1. cubic red copper oxide (Pn-3m), N on the O site (NO), Td configuration in charge state -1: PBEsol at r2SCAN's lattice ⟨d(N–Cu)⟩ over 4 Cu neighbors of the defect N 1.805 angstrom